Simulation summary

Cs2CaMnI6 (cesium calcium manganese iodide) in #164 by r2SCAN+U+rVV10 -> net moment 0.00 μB per atom
RbGdSe4 (rubidium gadolinium selenide) in #125 by r2SCAN+rVV10 -> net moment 0.00 μB per atom